Simulation summary

compound & space group & system & theory & exothermicity of the H2S uptake reaction [eV per molecule] & gravimetric H2S uptake in the first step [%] \\
\hline
In2 Ir1 Sm1 & Cmcm & species: H2S & r2SCAN & 3.88 & 1.5 \\